[r2SCAN] Sr2Pd (I4/mmm), Pt substituting for Pd, 1 in 9: ΔE_sub = -0.72 eV
[MACE-MPA-0 (machine-learned potential)] ScCu4In (F-43m), silver dopant on a copper site, 1 in 16: ΔE_sub = 0.39 eV
[r2SCAN+rVV10] MAX-phase Ti2GaN, mercury dopant on a gallium site, 1 in 8: ΔE_sub = 0.93 eV
[r2SCAN] BeCd4Te5 (I-4), selenium dopant on a tellurium site (next to 4 Cd), 1 in 20: ΔE_sub = -0.39 eV
[OFR2] Zr3RuRh2 (P4/mmm), Mn substituting for Ru, 1 in 4 (remark: doubtful: it includes the strain energy of another functional's geometry): ΔE_sub = 0.83 eV
[MACE-MPA-0 (machine-learned potential)] Mo3B2 (P4/mbm), gallium dopant on a molybdenum site (6-fold site), 1 in 18: ΔE_sub = 1.64 eV
[r2SCAN+rVV10] FeCo2Ga (Fm-3m), Au substituting for Co, 1 in 16: ΔE_sub = 0.75 eV
[r2SCAN+SOC] purple plague (AuAl2) (Fm-3m), Li substituting for Al, 1 in 32 (remark: doubtful): ΔE_sub = 0.33 eV